DFT results

When Si at the (11-21)[1-100] symmetric tilt boundary in hexagonal close-packed Ru (substituting for Ru, 2.39 solute atoms per nm²) is calculated with PBEsol + Landauer transport (remark: the same calculation in r2SCAN missed its lab check on pure metals' clean boundaries; the solute changed the boundary's structure; may not be converged), the impurity-induced excess boundary resistance (resistance × area) is 0.151 fΩ m², the AR is 0.548 fΩ m², the mean electron reflectance is 46.1 % and the Landauer–Büttiker conductance per unit area is 0.8410 ×10¹⁵ S/m².
We ran PBEsol + Landauer transport on interstitial O at the asymmetric 40.5° grain boundary (5 -14 3)/(-5 -13 6) (Σ23) in bcc Mo (site ranked 45 of 86 from the most stable by a learned potential, 0.66 solute atoms per nm²) (remark: the same calculation in r2SCAN missed its lab check on pure metals' clean boundaries) and found that its impurity-induced excess boundary resistance (resistance × area) is 0.027 fΩ m², its AR is 0.919 fΩ m², its mean reflection coefficient for electrons arriving from the (5 -14 3) grain is 53.8 %, its mean reflection coefficient for electrons arriving from the (-5 -13 6) grain is 53.3 % and its Landauer–Büttiker conductance per unit area is 0.5831 ×10¹⁵ S/m².